We ran r2SCAN on CsNaMgO₂ [#15] and found that its effective mass of electrons is 0.35 m₀. We ran EV93 on CdAl4SbAs3Se [Pm] and found that its effective mass of electrons is 0.14 m₀. We ran r2SCAN on SnCdHg2Se4 [I-42m] (remark: doubtful: the gap is so narrow that the bands may be inverted) and found that its effective mass of electrons is 0.24 m₀. We ran PBEsol on Li2LaSbO4 [Imma] and found that its effective mass of electrons is 0.28 m₀. When BaMgS₂ [#59] is calculated with r2SCAN, the effective mass of electrons is 0.49 m₀. We ran PBEsol on In₃GaAl₂P₆ [#8] (remark: doubtful) and found that its effective mass of electrons is 0.13 m₀. We ran HSE06 on Ca5MgS6 [C2/m] (remark: doubtful) and found that its effective mass of electrons is 0.41 m₀. We ran r2SCAN on HgZn4STe4 [R3m] (remark: doubtful: the gap is so narrow that the bands may be inverted) and found that its effective mass of electrons is 0.07 m₀. We ran HSE06+D3 on a sheet of C2N2H5Cl [Cmc21] (3 layers) and found that its effective mass of electrons is 2.96 m₀. We ran PBEsol on Rb₄Cd₄O₂Se₃S [#1] and found that its effective mass of electrons is 0.20 m₀. When Na₂LaSbTe₃S [#6] is calculated with PBEsol (remark: doubtful), the effective mass of electrons is 0.25 m₀. When Ti₄FeRu₃Al₈ [#215] is calculated with AM05 (remark: doubtful), the effective mass of electrons is 2.98 m₀. When PtSe2Br2 [C2/m] is calculated with r²SCAN+rVV10 (remark: doubtful), the effective mass of electrons is 1.21 m₀. We ran r²SCAN+rVV10+SOC on Li₂TeI₆ [#148] and found that its effective mass of electrons is 1.84 m₀. When Mg4ZnSe5 [I-4m2] is calculated with PBEsol, the effective mass of electrons is 0.17 m₀. When Sc₂In₂AlGa₂N₇ [#8] is calculated with TPSS, the effective mass of electrons is 0.20 m₀.